Simulation summary

HSE06 gives cubic HfAuCd$_{2}$ intermetallic (space group #216) a V/N of 19.6 A^3/atom.
r2SCAN predicts that monoclinic ordered CdSe$_{0.75}$Te$_{0.25}$ (space group #8) has a minimum optical phonon frequency ω$_{min}$ at the Γ point (imaginary modes negative) of 30.24 1/cm.